crystal, space group, method, result
VNi6Ir, Amm2, r2SCAN meta-GGA, states at the Fermi level per eV per atom of its element (V 3d) 0.73; states at the Fermi level per eV per atom of its element (Ni 3d) 0.97; states at the Fermi level per eV per atom of its element (Ir 5d) 0.45
Sc5Cu2Te, I4/mcm, r2SCAN meta-GGA, states at the Fermi level per eV per atom of its element (Sc 3d) 0.50; states at the Fermi level per eV per atom of its element (Cu 3d) 0.051; states at the Fermi level per eV per atom of its element (Te 5s) 0.002; states at the Fermi level per eV per atom of its element (Te 5p) 0.028